First-principles data

We ran HSE06 on Mo_W with adjacent adsorbed H in monolayer 2H-WS₂ without substrate (remark: the same atoms are lower as another defect; such values missed their lab check) and found that its transition level above valence band (+1/0) is 1.08 eV, its transition level below conduction band (+1/0) is 1.28 eV and its transition level relative to the vacuum level (+1/0) is -5.03 eV.
We ran rev-vdW-DF2 on the elementary step SiIN(CH₃)₂(ad) → N(CH₃)₂(ad) + SiI(ad) on TiSi(210) terminated by Si atoms (axis order b < c < a) (remark: this method missed its lab check) and found that its activation barrier from the adsorbed reactant is 0.90 eV.
When the band of the N-C stretch of CH2 bonded to C and N (mixed with the rock of CH3 bonded to C; C-C stretch of CH3 bonded to C; the lower in wavenumber of 2 such; one mode per cell) at the reacting site after the step Si-H* + Hf(NEtMe)4 → Si-Hf(NEtMe)3* + HNEtMe on Si(100)-(2×1), with one H on each dimer atom (1.2 nm² cell) is calculated with r2SCAN+rVV10 (remark: the product may have lower forms), the harmonic wavenumber is 876 cm-1 and the harmonic wavenumber with D in place of H is 735 cm-1.
When the gas-phase ion-pair formation e⁻ + ZnCl(O2CH) → ZnCl⁻ + O2CH⁺ (rearranged) + e⁻ is calculated with B2GP-PLYP-D3(BJ)//ωB97X-D3(BJ) (remark: not checked against measurements), the thermochemical threshold energy at 0 K is 9.78 eV.
When O in the Mo Σ17 (530)[001] symmetric tilt GB (bcc) (solute coverage of one atom per 0.87 nm²) is calculated with RPBE (remark: only its sign in r2SCAN was checked against measurements), the Rice-Wang change in the work of separation per solute atom (negative if embrittling) (solute at its most stable site on either fracture surface) is -2.44 eV.
When a free-standing (001) slab of polar orthorhombic (Pca21) ZrO₂ with 6 cation layers (c as the polar axis, each termination takes up 1 HF per cell of area 27 Å², terminations named for their as-cleaved polarity) is calculated with r2SCAN+rVV10 (remark: not checked against measurements; the film left that phase as it relaxed, and what it became depends on the search), the effective coordination number in cation layer 1 (counted from the polarization's positive face) is 5.9, the effective coordination number in cation layer 2 (counted from the polarization's positive face) is 6.7, the effective coordination number in cation layer 3 (counted from the polarization's positive face) is 6.7, the effective coordination number in cation layer 4 (counted from the polarization's positive face) is 6.7, the effective coordination number in cation layer 5 (counted from the polarization's positive face) is 6.6 and the effective coordination number in cation layer 6 (counted from the polarization's positive face) is 6.1.
When an O atom (bonded to 3 In and 1 Zn at 2.06 to 2.20 Å) in a-In–Ga–Zn–O with cation ratio In:Ga:Zn = 5:1:6 (pristine, quenched model 2) is calculated with HSE06 on r2SCAN geometries (remark: such values missed their lab check; a learned potential made the glass), the quadrupole coupling C_Q of ¹⁷O is -2.11 MHz.
We ran transition-state theory on rev-vdW-DF2//r2SCAN+rVV10 on the reaction Mo(PhEt)2 → Mo(PhEt)* + PhEt* (Mo(PhEt)2 = bis(ethylbenzene)molybdenum) at a full inhibitor layer of butanethiol (bound by BuSH → C4H9S* + ½ H2; 5.6 per nm²) on pristine TiN(100) (surface cell area 1.78 nm², p = 10 Pa) (remark: not checked against measurements; a structure isn't fully relaxed; from a constrained structure, not a true saddle; its electronic state is in doubt; the final products' energy is unknown; the inhibitors move aside, over an unknown barrier; the reference layer relaxed to a lower form; with estimated vibrations) and found that its log10 of the net rate per site in s⁻¹, ignoring competing reactions (150 °C) is -115.3, its log10 of the net rate per site in s⁻¹, ignoring competing reactions (250 °C) is -93.6 and its log10 of the net rate per site in s⁻¹, ignoring competing reactions (350 °C) is -78.8.
We ran B2GP-PLYP-D3(BJ)//ωB97X-D3(BJ) on the reaction AsH₂(NH₂)(g) + e⁻ → AsH(NH₂)⁺(g) + H(g) + 2e⁻ (remark: not checked against measurements) and found that its thermochemical threshold energy at 0 K is 10.14 eV.
We ran PBEsol on HSE06 geometries on a nearest-neighbor V(Ga)–V(O) pair in ZnGaInO₄ in P2/m (Ga and Zn ordered in rows, charge 0, spin 1/2, on the O site with 2 Ga and 2 Zn at a mean 1.99 Å, about C1 symmetry, nucleus: O with 2 Ga at 1.88 to 2.17 Å and 2 Zn at 1.99 to 2.00 Å, 2.55 Å from the atom with the most spin) and found that its isotropic ¹⁷O hyperfine coupling a is -11.6 MHz, its axial ¹⁷O hyperfine coupling b (A∥ = a + 2b) is -12.4 MHz and its net spin on the atom (in its Voronoi cell) is 0.074 electrons.
We ran B2GP-PLYP-D3(BJ)//ωB97X-D3(BJ) on the gas-phase dissociative ionization e⁻ + ZnEt2(py) → ZnEt(py)⁺ + C2H5 + 2 e⁻ (py: pyridine) (remark: not checked against measurements) and found that its thermochemical threshold energy at 0 K is 7.29 eV.
We ran PBEsol on NiGe₂ in Cmce (r²SCAN geometry, cell setting with c < b < a) and found that its product ρλ of resistivity and mean free path (constant mean free path, along a) is 21.5 ×10⁻¹⁶ Ω m², its product ρλ of resistivity and mean free path (constant mean free path, along b) is 10.2 ×10⁻¹⁶ Ω m², its product ρλ of resistivity and mean free path (constant mean free path, along c) is 10.0 ×10⁻¹⁶ Ω m² and its product ρλ of resistivity and mean free path (constant mean free path, from the conductivity's mean over directions) is 12.3 ×10⁻¹⁶ Ω m².
We ran rev-vdW-DF2 on Ni(EtCp) adsorbed on Ni-terminated δ-Ni2Si(100) (axes b < a < c) and found that its net Bader charge on the adsorbate is -0.22 e, its work function change on adsorption (one adsorbate per 1.05 nm²) is -1.05 eV and its highest harmonic wavenumber of the adsorbate is 3111 cm-1.
We ran transition-state theory on optB88-vdW//r2SCAN+rVV10 on trimethoxy(phenyl)silane adsorbed on amorphous Si₃N₄ with 4.3 NH₂ and 4.3 NH per 100 Å² of surface (surface cell area 1.16 nm²) (remark: not checked against measurements; one patch of a glass that a learned potential made; the reference surface relaxed to a lower form; the slab has a lower form) and found that its Arrhenius activation energy of molecular desorption (250 °C) is 1.08 eV, its log10 of the rate constant of molecular desorption in s⁻¹ (150 °C) is 5.6, its log10 of the rate constant of molecular desorption in s⁻¹ (250 °C) is 8.1, its log10 of the rate constant of molecular desorption in s⁻¹ (350 °C) is 9.8 and its log10 of the rate constant of molecular desorption in s⁻¹ (450 °C) is 10.9.
We ran PBE0-D3(BJ)//ωB97X-D3(BJ) on dissociative electron attachment to gas-phase AlH(OSiH₃) producing AlH⁻ and SiH₃O (remark: not checked against measurements) and found that its thermochemical threshold energy at 0 K is 3.95 eV.
We ran PBE0-D3(BJ)/SMD//B3LYP-D4 on Ge-H bond cleavage in Ge(SiH₃)₂F-H (a cluster model of SiGe) by F⁻ in aqueous solution (extra explicit waters: 3, etchant: 1 M, mechanism: associative) (remark: this method missed its lab check; the change with temperature is unreliable; ωB97M-V's barriers for Ge and SiGe are far above those from measured etch rates) and found that its log10 of the Eyring rate per bond in s⁻¹ (80 °C, 1 mol/L of etchant) is -10.1.
We ran harmonic transition-state theory on optB88-vdW//rev-vdW-DF2 on the reaction Al(CH3CH(CH2)CH3)3Cl* → Al(CH3CH(CH2)CH3)2Cl* + CH3CH(CH2)CH3* on Al/Sc-terminated Al3Sc(111) (remark: the same calculation in rev-vdW-DF2 missed its lab check on barriers) and found that its log10 of the forward rate constant in s⁻¹ (200 °C) is 3.7, its log10 of the forward rate constant in s⁻¹ (300 °C) is 5.4, its log10 of the forward rate constant in s⁻¹ (400 °C) is 6.5 and its log10 of the backward rate constant in s⁻¹ (300 °C, per site at unit coverages) is 0.0.
We ran RPBE//rev-vdW-DF2 on CF₂C(O)CHC(CF₃)(O)O on Cu(111) (remark: the same calculation in rev-vdW-DF2 missed its lab check) and found that its formation energy (against H2O(g), CH4(g), HF(g) and H2(g)) is 14.34 eV.
When a surface Ni atom (bonded to 4 Si, and to 2 C of the adsorbate; 0.2 Å above the adsorbate-free surface's top heavy atom) beside intact adsorbed hexafluoroacetylacetone (enol) on bare NiSi(010), in the setting Pnma, whose b is the shortest axis (coverage 0.89 per nm²) is calculated with r2SCAN ΔSCF on r2SCAN+rVV10 geometries (remark: its lab check passed, but had no case like this; the thin slab distorts; the surface is metastable, as it has a lower form), the core-level Ni 2p3/2 binding-energy shift (relative to the substrate's own line) is -0.22 eV, the initial-state part of the Ni 2p3/2 shift (relative to the substrate's own line) is -0.30 eV and the final-state (screening) part of the Ni 2p3/2 shift (relative to the substrate's own line) is 0.08 eV.
We ran RPBE//rev-vdW-DF2 on the elementary step SiH₂CH₃* + * → CH₃* + SiH₂* on Ru(0001) (remark: a bond is so stretched that an adsorbate may be little more than its pieces; the barrier may be far too high, as the path may not begin at the reactant's lowest pose) and found that its activation barrier from the adsorbed reactant is 1.26 eV.
When an Y(Si) center in zincblende SiC (in the q = -1 charge state) is calculated with PBEsol (partly with r2SCAN force constants) + T-matrix (remark: not checked against measurements; the defect's scattering is probably a little low; a weak resonance can come from the cell's size; from a small supercell, whose images affect the defect strongly), the resonant phonon-scattering frequency is 4.0 THz.
When the reaction [Co(H₂O)₆]²⁺ + C₇H₆N₂ ⇌ [Co(C₇H₆N₂)(H₂O)₅]²⁺ + H₂O in aqueous solution (ligand, in any protonation state: benzimidazole) is calculated with ωB97M-V/C-PCM//B3LYP-D4 with no outer waters (remark: the same calculation in ωB97M-V/SMD missed its lab check), the log10 of the binding constant at 25 °C is 2.2.
When the short-circuited MoN/wz-AlN/MoN heterostructure (N-terminated electrodes, all layers (0001)-oriented) (monodomain film of 8 cation layers, abrupt interfaces, MoN in the NiAs structure strained to match it, layer 1 at the tail of the polarization vector) is calculated with r2SCAN+rVV10 (remark: not checked against measurements; an electrode reconstructed), the mean cation Bader charge in cation plane 1 is 2.40 e, the mean cation Bader charge in cation plane 2 is 2.40 e, the mean cation Bader charge in cation plane 3 is 2.40 e, the mean cation Bader charge in cation plane 4 is 2.40 e, the mean cation Bader charge in cation plane 5 is 2.40 e and the mean cation Bader charge in cation plane 6 is 2.40 e.
We ran optB88-vdW//rev-vdW-DF2 on SiH on the Si-terminated (111) surface of CoSi₂ (remark: the same calculation in rev-vdW-DF2 missed its lab check) and found that its formation energy (against SiH4(g) and H2(g)) is -0.46 eV.